Al2GeS in I-42d, (110) face, d_slab = 5.9 Å by DFT (r2SCAN) -> vacuum work function 5.04 eV
α-B in R-3m, Co substituting for B (7-fold site), 1 in 48 by PBE0 -> calculated largest gap near E_F 2.404 eV, calculated energy gap between occupied and unoccupied states 2.404 eV; vs experimental value: undoped B (phase not stated): band gap 1.55 eV (298 K)
Rh2Co3Ni in P3m1, (11-20) face, d_slab = 7.7 Å by DFT (r2SCAN) -> net magnetic moment μ 1.36 μB per atom
AgSbS3 in C2/m by vdW-DF3-opt1 (remark: doubtful: it includes the strain energy of another functional's geometry) -> enthalpy of formation -0.20 eV per atom
AuCoS2 in P2/c, (010) face, d_slab = 9.9 Å by MACE-MPA-0 (machine-learned potential) -> specific surface energy 0.52 J m-2
Ga3P2As in R3, point defect Se_{As} (site 1 of 2), 1 in every 4 substituted by DFT (r2SCAN) -> calculated largest gap near E_F 1.280 eV, calculated energy gap between occupied and unoccupied states 0.000 eV
Ti4CuGaN2 in P-6m2, neutral Cu interstitial, 32-atom cell by DFT (r2SCAN) -> DOS within ~0.4 eV of E_F 0.540 states/eV per atom
Ru2NiAl2 in I4mm, (110) face, d_slab = 4.2 Å by DFT (PBEsol) -> specific surface energy 2.28 J m-2
ScSe (scandium monoselenide) in P-6m2, (11-20) face, d_slab = 9.0 Å by rMS-RPBEl -> vacuum work function 2.97 eV
LaPdGaAl in R3m, (11-20) face, d_slab = 8.5 Å by MGGAC -> DOS within ~0.2 eV of E_F 0.714 states/eV per atom
HCuOF in P21/c, point defect Ag_{Cu}, 1 in every 8 substituted by SevenNet-0 (machine-learned potential) -> energy of substitution 0.99 eV
Cu2O (red copper oxide) in Cmcm, (110) face, d_slab = 13.1 Å by DFT-LDA -> ionization potential 5.80 eV; vs experimental value: Cu2O (Pn-3m): ionisation energy 5.15 eV (photoemission threshold)